DFT results

compound, symmetry, system, method, lowest optical phonon at the zone centre (negative if imaginary) [cm⁻¹]
InGa2AlAs4, Pmm2, +2.4% biaxial strain in the (100) plane, GGA-PBEsol, 53.40
Co2NiGe2, R3m, -1.6% uniaxial strain along [11-20], SevenNet-l3i5 (machine-learned potential), 128.8